First-principles data

Calculations on a C atom (bonded to 2 O and C, and to Si of the surface) of intact adsorbed acetic acid on clean (10-10) surface of β-Si3N4 (adsorbate coverage of 0.76 per nm²) with PBEsol ΔSCF on r2SCAN+rVV10 geometries (remark: its lab check passed, but had no case like this; at best metastable, as a reacted form is lower; a bond of the surface opens) yield a core-level C 1s binding energy (from the vacuum level of the adsorbate-free surface, calibrated to one measured line) of 292.58 eV.
Calculations on H⁺ release in aqueous medium ([Ca(C2H6O7P2)(H2O)5] + H2O ⇄ [Ca(C2H5O7P2)(H2O)6]⁻ + H⁺) (ligand, in any protonation state: 1-hydroxyethane-1,1-diphosphonate) with r2SCAN-D4/SMD//B3LYP-D4 with 12 explicit outer waters (remark: the same calculation in ωB97M-V/SMD missed its lab check; the method's mean absolute error on like measurements is 2.6 log units) yield a pKa at 25 °C of 3.4.
Calculations on the reaction Ru(dmbd)(CO)3* → Ru(dmbd)(CO)2* + CO* on Ru(0001) precovered with 3.8 NH per nm² (1.59 nm² cell, dmbd: 2,3-dimethylbutadiene) with optB88-vdW//rev-vdW-DF2 (remark: the same calculation in rev-vdW-DF2 missed its lab check on clean surfaces' barriers; a ligand is bound by another atom than usual) yield an activation barrier from the adsorbed reactant of 0.24 eV.
With LC-ωPBE, we obtain for an As DB with one Al, one Ga and one In back bond near the Al<sub>2</sub>O<sub>3</sub>/As-terminated In<sub>0.5</sub>Ga<sub>0.5</sub>As(001) interface (1.1 Å into the In0.5Ga0.5As from interface 1, the upper As-terminated (001) face of In0.5Ga0.5As against Al2O3, total charge 0, reaction: As• + H2 → As-H + H) (remark: one path at one site in one model; not checked against measurements) a reaction energy from separated reactants to separated products of 1.52 eV.
Calculations on a short-circuited Re(0001)/ZrO2(001)/Re(0001) capacitor with a polar Pca2_1 film (single-domain film of 8 cation planes, atomically sharp contacts to hcp rhenium strained to match it, polarization with respect to the cubic fluorite phase) with RPBE on r2SCAN+rVV10 geometries (remark: the same calculation in HSE06 missed its lab check; the electrode is strained by up to 6.0%) yield an electron barrier (interface that the polarization points away from) of 1.22 eV, an electron barrier (interface that the polarization points toward) of 2.08 eV, a hole barrier (interface that the polarization points away from) of 2.75 eV and a hole barrier (interface that the polarization points toward) of 1.90 eV.
Calculations on the reaction O-Sb(OEt)2* + Se(SiMe3)2 → O-Sb(OEt)(Se(SiMe3))* + SiMe3(OEt) (ligand swap with a co-reactant; following O-H* + Sb(OEt)3 → O-Sb(OEt)2* + EtOH; the grafted Sb is bonded to one O of the surface) on α-cristobalite SiO2(101) surface with a single-silanol density of 4.9 nm⁻² (surface supercell of 1.63 nm²) with RPBE//r2SCAN+rVV10 (remark: not checked against measurements; includes a rearrangement after desorption) yield a desorption energy of the gaseous product of -1.29 eV.
Calculations on a free-standing (100) film of 8 cation layers cut from polar orthorhombic (Pmn21) HfO2 (indexed on a 3.4 × 5.1 × 3.8 Å cell, with 3 H2O taken up on each face per 39 Å² cell) with r2SCAN+rVV10 (remark: this method missed its lab check) yield a surface energy (mean of both faces, relative to the crystal and free H2O at 0 K) of -0.05 J/m² and an energy change from the bare film (per H2O taken up, negative if favorable) of -1.817 eV.
With ωB97M-V/SMD//B3LYP-D4, we obtain for the first intermediate in the aqueous cleavage of the Si-Ge bond of Si(OH)2-Ge on an edge of a ten-atom cage cut from silicon and capped with H, as on a (100) face, with Si elsewhere (a cluster model of SiGe) by HF2⁻ (3 further explicit waters, etchant at 1 mol/L, associative path; at this point: adduct) a Si-Ge Wiberg bond order (bond to the leaving group) of 0.61, an intrinsic atomic orbital charge on the central Si of 1.36 e, an intrinsic atomic orbital charge on the leaving Ge of -0.30 e and a Si-F Wiberg bond order (new bond) of 0.46.